{"formula": "vacancy-ordered double perovskite rubidium hexachlorohafnate", "sg": "Fm-3m, no. 225", "xc": "HSE06 hybrid DFT", "lattice parameter a [Å]": 10.37, "ρ_calc [g/cm3]": 3.353, "avg. NN distance r_NN [Å]": 2.723, "min. internuclear distance [Å]": 2.453}
{"formula": "CoNi2Cu2Al5", "sg": "P4mm", "case": "Zn substituting for Al (next to 6 Al, 4 Co and 4 Cu), 1 in 20", "xc": "r2SCAN meta-GGA", "lattice parameter a [Å]": 2.876, "c lattice constant [Å]": 14.66, "average distance from the dopant site to its 14 nearest neighbors [Å]": 2.674, "lattice volume change on a per-atom basis [%]": -0.104}
{"formula": "strontium orthovanadate", "sg": "R-3m, no. 166", "case": "zinc-on-vanadium substitution (Zn_{V}), 1 in 4", "xc": "r2SCAN meta-GGA", "lattice parameter a [Å]": 5.582, "c lattice constant [Å]": 20.34, "lattice volume change on a per-atom basis [%]": 0.133}
{"formula": "ZrTi2MoGe2", "sg": "P4mm, no. 99", "xc": "r2SCAN meta-GGA", "lattice parameter a [Å]": 3.677, "c lattice constant [Å]": 7.384, "ρ_calc [g/cm3]": 7.121, "avg. NN distance r_NN [Å]": 2.659, "mean interatomic distance between molybdenum and its 5 nearest neighbouring atoms [Å]": 2.718}
{"formula": "Y4Ag", "sg": "I4/mmm, no. 139", "xc": "r2SCAN meta-GGA", "lattice parameter a [Å]": 3.573, "c lattice constant [Å]": 23.34}
{"formula": "YFeCo3B", "sg": "P6/mmm, no. 191", "case": "carbon-on-boron substitution (C_{B}), 1 in 6", "xc": "r2SCAN meta-GGA", "lattice parameter a [Å]": 5.041, "c lattice constant [Å]": 6.736, "average distance from the dopant site to its 6 nearest neighbors [Å]": 1.991, "lattice volume change on a per-atom basis [%]": -0.492}
{"formula": "delafossite YCuO2", "sg": "R-3m", "case": "Sb substituting for Cu, 1 in 7", "xc": "HSE06 hybrid DFT", "lattice parameter a [Å]": 3.511, "c lattice constant [Å]": 17.48, "average distance from the dopant site to its 2 nearest neighbors [Å]": 2.169, "lattice volume change on a per-atom basis [%]": 1.420}
{"formula": "Hf3ZrO", "sg": "Pm-3m, no. 221", "xc": "r2SCAN meta-GGA", "lattice parameter a [Å]": 4.508}
{"formula": "HfZrSeTe3", "sg": "Cm", "case": "As substituting for Te (site 2 of 3), 1 in 18", "xc": "r2SCAN+D3(BJ)", "lattice parameter a [Å]": 14.90, "cell length b [Å]": 3.906, "c lattice constant [Å]": 6.782, "average distance from the dopant site to its 3 nearest neighbors [Å]": 2.617, "lattice volume change on a per-atom basis [%]": -1.414}
{"formula": "Ag4Al5", "sg": "C2/m, no. 12", "xc": "r2SCAN meta-GGA", "lattice parameter a [Å]": 9.105, "cell length b [Å]": 3.121, "c lattice constant [Å]": 11.22}
{"formula": "InGa3N4", "sg": "P-4m2, no. 115", "xc": "r2SCAN meta-GGA", "lattice parameter a [Å]": 3.257, "c lattice constant [Å]": 9.301}
{"formula": "NiSb15Te12", "sg": "Cm", "xc": "GGA-PBEsol", "lattice parameter a [Å]": 14.68, "cell length b [Å]": 8.497, "c lattice constant [Å]": 14.07}
{"formula": "TiMo2Pt", "sg": "P42/mmc, no. 131", "xc": "r2SCAN meta-GGA", "lattice parameter a [Å]": 4.993, "c lattice constant [Å]": 4.994}
{"formula": "BaCu3O4", "sg": "Cmmm, no. 65", "case": "manganese-on-copper substitution (Mn_{Cu}) (site 2 of 2), 1 in 12", "xc": "r2SCAN meta-GGA", "lattice parameter a [Å]": 5.514, "cell length b [Å]": 11.07, "c lattice constant [Å]": 3.925, "average distance from the dopant site to its 4 nearest neighbors [Å]": 1.881, "lattice volume change on a per-atom basis [%]": 0.220}
{"formula": "Ti2W3", "case": "(0001) surface slab, about 9 Å thick ({111} on the underlying cubic axes)", "xc": "GGA-PBEsol", "lattice parameter a [Å]": 4.450, "avg. NN distance r_NN [Å]": 2.610, "thickness between the outermost atoms [Å]": 7.877}
{"formula": "Ru2CoNiAl4", "sg": "P4/mmm, no. 123", "case": "manganese-on-ruthenium substitution (Mn_{Ru}) (site 1 of 2), 1 in 8", "xc": "GGA-PBEsol", "lattice parameter a [Å]": 4.120, "c lattice constant [Å]": 5.798, "average distance from the dopant site to its 8 nearest neighbors [Å]": 2.536, "lattice volume change on a per-atom basis [%]": -0.313}
{"formula": "AgAl", "sg": "R-3m, no. 166", "case": "gallium-on-aluminum substitution (Ga_{Al}) (next to 3 Ag and 9 Al), 1 in 16", "xc": "r2SCAN meta-GGA", "lattice parameter a [Å]": 2.932, "c lattice constant [Å]": 53.26, "average distance from the dopant site to its 12 nearest neighbors [Å]": 2.855, "lattice volume change on a per-atom basis [%]": 0.122}
{"formula": "CaCuAsF", "sg": "P4/nmm, no. 129", "xc": "r2SCAN meta-GGA", "lattice parameter a [Å]": 3.793, "c lattice constant [Å]": 9.083, "ρ_calc [g/cm3]": 5.020, "avg. NN distance r_NN [Å]": 2.383, "mean interatomic distance between calcium and its 4 nearest neighbouring atoms [Å]": 2.318}
{"formula": "Ti3SnN", "sg": "Cmcm, no. 63", "case": "tungsten-on-titanium substitution (W_{Ti}) (15-fold site), 1 in 18", "xc": "GGA-PBEsol", "lattice parameter a [Å]": 3.087, "cell length b [Å]": 11.34, "c lattice constant [Å]": 8.337, "average distance from the dopant site to its 2 nearest neighbors [Å]": 2.132, "lattice volume change on a per-atom basis [%]": -0.167}
{"formula": "U2Ir2Sn", "sg": "P4/mbm, no. 127", "case": "indium-on-tin substitution (In_{Sn}), 25% In", "xc": "GGA-PBEsol", "lattice parameter a [Å]": 7.592, "c lattice constant [Å]": 3.477, "average distance from the dopant site to its 14 nearest neighbors [Å]": 3.236, "lattice volume change on a per-atom basis [%]": -0.056}
{"formula": "Ca3IrIn3Ge2", "sg": "P31m, no. 157", "case": "silicon-on-germanium substitution (Si_{Ge}), 1 in 6", "xc": "r2SCAN meta-GGA", "lattice parameter a [Å]": 7.322, "c lattice constant [Å]": 4.399, "average distance from the dopant site to its 9 nearest neighbors [Å]": 3.012, "lattice volume change on a per-atom basis [%]": -0.289}
{"formula": "Hf2W2C3Si", "sg": "P63/mmc, no. 194", "xc": "r2SCAN meta-GGA", "lattice parameter a [Å]": 3.169, "c lattice constant [Å]": 23.39}
{"formula": "Cd3ZnSe3Te", "sg": "Cm, no. 8", "xc": "HSE06 hybrid DFT", "lattice parameter a [Å]": 16.07, "cell length b [Å]": 4.329, "c lattice constant [Å]": 7.531, "ρ_calc [g/cm3]": 5.498, "avg. NN distance r_NN [Å]": 2.597, "lattice angle β of the conventional cell [°]": 117.8}
{"formula": "MoSeTe", "sg": "Imm2", "case": "As substituting for Se (site 2 of 2), 1 in 8", "xc": "r2SCAN+rVV10", "lattice parameter a [Å]": 3.434, "cell length b [Å]": 27.07, "c lattice constant [Å]": 5.927, "average distance from the dopant site to its 3 nearest neighbors [Å]": 2.519, "lattice volume change on a per-atom basis [%]": -1.235}
{"formula": "Ti2OF5", "sg": "Imm2, no. 44", "xc": "r2SCAN meta-GGA", "lattice parameter a [Å]": 5.508, "cell length b [Å]": 7.593, "c lattice constant [Å]": 5.508}
{"formula": "Hf3RhCo2", "sg": "P4/mmm", "xc": "r2SCAN meta-GGA", "lattice parameter a [Å]": 3.209, "c lattice constant [Å]": 9.547, "ρ_calc [g/cm3]": 12.78, "avg. NN distance r_NN [Å]": 2.756, "min. internuclear distance [Å]": 2.740}
{"formula": "Ir2CoGa4", "sg": "R-3m, no. 166", "case": "rhodium-on-iridium substitution (Rh_{Ir}), 1 in 8", "xc": "r2SCAN meta-GGA", "lattice parameter a [Å]": 4.182, "c lattice constant [Å]": 20.08, "average distance from the dopant site to its 11 nearest neighbors [Å]": 2.636, "lattice volume change on a per-atom basis [%]": -0.214}
{"formula": "MnCu2In", "sg": "Fm-3m", "xc": "r2SCAN meta-GGA", "lattice parameter a [Å]": 6.168, "measured": "a = 6.206 Å (L21, 298 K)"}
{"formula": "Ta2RhC", "sg": "R-3m, no. 166", "case": "vanadium-on-tantalum substitution, 1 in 14", "xc": "r2SCAN meta-GGA", "lattice parameter a [Å]": 3.052, "c lattice constant [Å]": 20.31, "average distance from the dopant site to its 3 nearest neighbors [Å]": 2.045, "lattice volume change on a per-atom basis [%]": -1.148}
{"formula": "Ca2AuZn4Si3", "sg": "P-4m2, no. 115", "case": "zirconium-on-calcium substitution (Zr_{Ca}), 1 in 8", "xc": "r2SCAN meta-GGA", "lattice parameter a [Å]": 4.090, "c lattice constant [Å]": 10.66, "average distance from the dopant site to its 16 nearest neighbors [Å]": 3.201, "lattice volume change on a per-atom basis [%]": -1.323}
{"formula": "Ba2Zn3In4Sn", "sg": "P-4m2, no. 115", "case": "strontium-on-barium substitution (Sr_{Ba}), 25% Sr", "xc": "r2SCAN meta-GGA", "lattice parameter a [Å]": 4.721, "c lattice constant [Å]": 11.77, "average distance from the dopant site to its 16 nearest neighbors [Å]": 3.673}
{"formula": "UFeSi", "sg": "Pnma, no. 62", "case": "zirconium-on-uranium substitution (Zr_{U}), 12.5% Zr", "xc": "GGA-PBEsol", "lattice parameter a [Å]": 7.077, "cell length b [Å]": 3.925, "c lattice constant [Å]": 6.376, "average distance from the dopant site to its 14 nearest neighbors [Å]": 2.946, "lattice volume change on a per-atom basis [%]": 0.009}